Calculated properties

non-crystalline InGaZnO4, O atom (neighbours Ga at 1.89 Å (which has 3 O), Zn at 1.99 Å (4 O), Zn at 2.01 Å (4 O), Ga at 2.34 Å (5 O); 1.63 Å from the defect) at an O vacancy holding one H (charge -1; as H on metal; the missing O was bonded to 2 Ga and 2 Zn; nearest metals Zn at 2.0 Å, Ga at 2.0 Å, Zn at 2.0 Å, Ga at 2.4 Å and Zn at 3.3 Å) by LAK on r2SCAN geometries (remark: such values missed their lab check; a learned potential made the glass; metals trap two of the electrons, and in HSE06 such forms are almost never as stable as charge +1) -> C_Q(¹⁷O) 3.23 MHz, EFG asymmetry parameter η 0.50